Crystal & Space group & Case & Method & Result \\
\hline
Al4SnO7 & Pmn21 & (100) surface, ending in SnO over AlO, from the bulk band edges & r2SCAN & valence band maximum below the vacuum level 6.14 eV \\
CoRhMnAl & Fm-3m & random alloy & r2SCAN & mean absolute spin magnetic moment within Co atomic spheres 1.18 Bohr magnetons; mean absolute spin magnetic moment within Rh atomic spheres 0.19 Bohr magnetons; mean absolute spin magnetic moment within Mn atomic spheres 3.33 Bohr magnetons; mean absolute spin magnetic moment within Al atomic spheres 0.08 Bohr magnetons \\